| Compound | Symmetry | Case | Theory | Remark | Defect concentration for a 10% reduction in lattice thermal conductivity at 300 K [cm^-3] |
|---|---|---|---|---|---|
| ZnInGaO4 | R3m | Ti on In's site, ordered model, charge +1, no free-carrier scattering, averaged over directions | HSE06 (partly with r2SCAN force constants) + T-matrix and Boltzmann transport | the same calculation in r2SCAN missed its lab check on dopants that give free carriers; the defect's scattering is probably a little low; the change in the bonds probably reaches beyond the atoms calculated; the real, disordered material conducts heat much less well | 8.1e+19 |
| α-Ga2O3 | - | As dopant on a Ga site (AsGa), neutral defect, directionally averaged | PBEsol (partly with r2SCAN force constants) + T-matrix and Boltzmann transport | the same calculation in r2SCAN missed its lab check; may not be converged in the phonon mesh | 1.4e+20 |